DFT results

Compound & System & Theory & Remark & Energy of mixing from NbWSe4 and NbMoSe4 as such sheets [meV/atom] \\
\hline
Nb$_{2}$MoWSe$_{8}$ & ultrathin sheet & rev-vdW-DF2 & doubtful: the cells may differ in a second way, such as a distortion that only some of them made, so their differences needn't come from the stated change & -2.028 \\